Calculated properties

Compound, Symmetry, Theory, Calculated direct gap E_g^dir [eV], Calculated band gap including spin-orbit coupling [eV], Calculated E_g^dir (with SOC) [eV]
trigonal CdBrCl, P3m1, HSE06, 4.26, 4.03, 4.09